DFT results

Ru2IrCuAl2 [F222] | DFT (LDA) | density of states within about 0.2 eV of the Fermi level 0.844 states/eV per atom
FeMn2CrTi2 [C2/m] | MACE-MPA-0 (machine-learned potential) | lowest optical phonon at the zone centre (negative if imaginary) 120.6 cm⁻¹
CuGa7 [Fm-3m] | hybrid DFT (HSE06) | computed band gap 0.00 eV
Ag2HgGeSe2Te2 [Fmm2], +1.5% uniaxial strain along [100] | r2SCAN+D3(BJ)-ATM | volume 29.1 Å³ per atom
AuHfTi [P-3m1] | DFT (r2SCAN) | energy of formation -0.19 eV per atom
GaCo2Y3 [P4/mmm] | HSE03 | volume 21.5 Å³ per atom
CdNa2STe [P3m1], +1.12% shear strain between [1-100] and [0001] | MACE-MPA-0 (machine-learned potential) | energy relative to the unstrained cell 0.116 meV/atom | shear stress 0.121 GPa
PtSn2Se3S3 [P1] | DD-RSH-CAM | computed band gap 1.87 eV